crystal & system & functional & ⁹¹Zr nuclear quadrupole coupling constant (NQCC) [MHz] & net unpaired spin inside the atomic Voronoi polyhedron [electrons] \\
\hline
baddeleyite (zirconia) & nitrogen interstitial (N$_{i}$), charge +2, spin 1/2, about C1 symmetry, nucleus: Zr with 7 O at 2.04 to 2.46 Å, 3.3 Å from the atom with the most spin & PBEsol on HSE06 geometries & -39.7 & 0.011 \\